ligand-elimination step Ir(CH₂CHCHCH₂)* + O* → Ir* + CH₂CHCH(CH₂)O* on Ir(100) by RPBE//rev-vdW-DF2 (remark: the saddle is only one stage's, and another may be higher; DFT didn't follow the whole path) → E_TS − E_IS, with the reactants adsorbed separately as the initial state 1.93 eV
clean AlAs(110) surface, reaction InCH3(g) → InCH3* (adsorption of a growth species), in-plane supercell area of 1.36 nm² by rev-vdW-DF2//r²SCAN+rVV10 (remark: not checked against measurements) → E_adsorption (negative means bound) -1.70 eV
non-crystalline SiOₓ of composition x = 1.75 (Si₄₀O₇₀ cell), reaction Si-Si + HCl → Si-Cl + H-Si of one molecule with one Si-Si bond, Si–Si bond of 2.3 Å selected to give a low product energy, with 3 O and 1 Si around the attacked Si and 3 O plus 1 Si on the leaving Si, at angles of 110°, 110° and 111° to the bond by r²SCAN on r²SCAN+rVV10 geometries (remark: not checked against measurements; the glass is a bond-switching model) → insertion energy of the intact molecule from the gas phase to a site beside the bond in the empty glass -0.20 eV
bare (001) surface of C54-TiSi₂, surface Ti atom (bonded to 7 Si, and to O of the adsorbate; 0.1 Å below the adsorbate-free surface's top heavy atom; one of 2 alike) beside reacted SO2 (split into 2 × O (on Si and Ti) and S (on Si and Ti)), adsorbed at an areal density of 0.64/nm² by r²SCAN ΔSCF on r²SCAN+rVV10 geometries (remark: its lab check passed, but had no case like this; the thin slab distorts; the surface is metastable, as it has a lower form; other products may be lower) → Ti 2p3/2 binding energy shift relative to the substrate peak 0.49 eV, Ti 2p3/2 XPS shift due to initial-state effects, measured from the substrate's own peak 0.82 eV, final-state (screening) contribution to the Ti 2p3/2 binding energy shift from the substrate line -0.33 eV
gallium nitride GaN, chlorine interstitial (Clᵢ), in the q = +1 charge state by r2SCAN → minimum chlorine–nitrogen separation r_min 1.68 Å, k_stretch(Cl–N) for the nearest N 20.5 eV/Å², minimum chlorine–gallium separation r_min 2.19 Å, k_stretch(Cl–Ga) for the nearest Ga 10.6 eV/Å², d(Cl–Ga) for the 2nd closest Ga atom 2.33 Å, Cl–Ga stretching force constant for the 2nd nearest Ga atom 6.3 eV/Å²
amorphous indium zinc oxide with an atomic In:Zn ratio of 5:1, O atom (bonded to 4 In; 1.98 Å from the defect) at an O vacancy holding one H (charge -1; as H on metal; the missing O was bonded to 3 In; nearest metals In at 1.7 Å, In at 2.0 Å, In at 2.3 Å, In at 2.9 Å and Zn at 3.4 Å) by r2SCAN (remark: such values missed their lab check; a learned potential made the glass; the structure isn't a minimum in HSE06; it may ionize in a larger cell; metals trap two of the electrons, and in HSE06 such forms are almost never as stable as charge +1) → ¹⁷O quadrupolar coupling constant C_Q -1.89 MHz, EFG tensor asymmetry 0.49
Ru(0001) surface with a 1/4 ML p(2×2) oxygen adlayer in hcp hollow sites, N atom (bonded to 2 C and Ta; one of 5 alike) of intact adsorbed Ta(NMe2)5, adsorbed at an areal density of 0.99/nm² by r²SCAN ΔSCF on r²SCAN+rVV10 geometries (remark: not checked against measurements) → initial-state part of the N 1s shift (relative to N bonded to 2 C and Ta in gaseous Ta(NMe2)5, a mean over 5 such atoms, after adding the adsorbate-free surface's work function) 1.80 eV
hydroxyl-covered α-Al₂O₃(11̄02) with terminal OH at 4.1/nm² and bridge-bonded OH at 4.1/nm², band of the bend of OH bonded to three Al (the higher in wavenumber of 2 such; 4 modes per cell) at the reacting site before the step O-H* + HfCl4 → O-HfCl3* + HCl, in-plane cell area of 1.2 nm² by rev-vdW-DF2 (remark: not checked against measurements) → integrated IR absorption intensity per cell, polarised along the surface normal 4.7 km/mol
amorphous In-Ga-Zn oxide (In:Ga:Zn = 2:3:1), O atom (bonded to 3 Ga; 3.93 Å from the defect) at interstitial H (charge -1; as a hydroxyl; nearest metals Ga at 2.1 Å, Ga at 2.3 Å, In at 2.4 Å, Zn at 2.7 Å and Zn at 3.2 Å) by HSE06 on r²SCAN geometries (remark: such values missed their lab check; a learned potential made the glass; the structure isn't a minimum in HSE06; metals trap two of the electrons, and in HSE06 such forms are almost never as stable as charge +1) → ¹⁷O quadrupolar coupling constant C_Q 5.28 MHz
adsorbed SiH₃CH₃ → adsorbed SiH₂CH₃ + adsorbed H on Ni/Si-terminated NiSi(111) bearing 0.6 iPr-dad ligands per nm², 1.54 nm² cell, iPr-dad: 1,4-diisopropyl-1,4-diazabutadiene by optB88-vdW//rev-vdW-DF2 (remark: the same calculation in rev-vdW-DF2 missed its lab check on clean surfaces' barriers; the saddle is mainly another motion than the bond's breaking) → reverse E_a relative to isolated adsorbed products 1.47 eV, energy of the activated complex relative to the reactant in the gas phase -0.18 eV
amorphous-phase HfF₄, ligand transfer F* + HI → I* + HF, which hands I to a top Hf atom (originally bonded to 6 F), surface area of 1.39 nm² per cell by r²SCAN+rVV10 (remark: one site of one small amorphous model) → I-Hf distance of the newly formed bond in the product 2.68 Å
lone gold adatom on a hexagonal BN monolayer by transition-state theory on PBEsol (remark: the same calculation in r2SCAN+rVV10 missed its lab check on barriers; the prefactor is assumed, and may be tenfold off; only a scale, as the barrier is under 3 kT) → hop frequency per pathway in the easiest direction at 25 °C 7.6e+11 s⁻¹, hop frequency per pathway in the easiest direction at 100 °C 1.5e+12 s⁻¹, hop frequency per pathway in the easiest direction at 250 °C 3.3e+12 s⁻¹, hop frequency per pathway in the easiest direction at 400 °C 5.5e+12 s⁻¹